r2SCAN+rVV10 with HSE06 band edges predicts that monoclinic TiS3(001)/orthorhombic InI(010) has a valence band offset of TiS3 with respect to InI of -0.909 eV and a conduction band offset of TiS3 with respect to InI of -1.24 eV. r2SCAN+rVV10 with HSE06 band edges gives C2/c SrGa4O7(100) on P3121 Te(10-10) a valence band offset of SrGa4O7 with respect to Te of -3.10 eV and a conduction band offset of SrGa4O7 with respect to Te of 0.860 eV. r2SCAN+rVV10 predicts that the hexagonal Nb2AlC(10-10)/orthorhombic AlInN2(010) [wurtzite (10-10)] interface (remark: this method failed a lab check: work of separation) has a work of interfacial separation of 2.06 J/m2. r2SCAN+rVV10 gives the interface between Rh(001) and Li3PO4(110) a separation between the metal and substrate slabs of 2.22 Å. r2SCAN+rVV10 gives the ilmenite-type CaSnO3(0001)/rhombohedral LaAlO3(10-11) interface, coincidence cell 2 a work of interfacial separation of 1.46 J/m2, a d_min (film–substrate) of 2.24 Å and an interface dipole of -2.45 eV. r2SCAN+rVV10 with HSE06 band edges predicts that hexagonal Al5C3N(0001)/cubic GeTe(100) has a valence band offset of Al5C3N with respect to GeTe of -1.14 eV and a conduction band offset of Al5C3N with respect to GeTe of 0.877 eV. r2SCAN+rVV10 with HSE06 band edges predicts that the interface between Au(111) and corundum-type Ga2O3(01−12) has an electron Schottky barrier of 1.70 eV. Experimentally, Au on Ga2O3 (β) has a Schottky barrier for electrons of 1.1 eV (n-type, e-beam evaporated contact, ideality factor 1.08, I-V). r2SCAN+rVV10 gives the cubic FeRh(110)/orthorhombic YSi(010) interface a work of interfacial separation of 2.75 J/m2, a d_min (film–substrate) of 2.63 Å and a contact potential difference V_CPD of 2.42 eV. r²SCAN gives tetragonal ordered Ta0.5Nb0.5Al3 [P4/mmm] a magnetization M of 0.00 μB per atom. r2SCAN+rVV10 predicts that Fm-3m Ag(100) on I41/amd CaCrO4(101), fit 2 has a d_min (film–substrate) of 2.38 Å and an interface dipole of 0.724 eV. r2SCAN+rVV10 gives the cubic LaMg(100)/trigonal BaSb2O6(10-11) interface a d_min (film–substrate) of 1.96 Å and an interface dipole of -1.73 eV. r2SCAN+rVV10 predicts that the paraelectric BaAl2O4(0001)/trigonal TiS2(0001) interface has a work of interfacial separation of 0.415 J/m2, a d_min (film–substrate) of 2.70 Å and an interface dipole of 0.156 eV.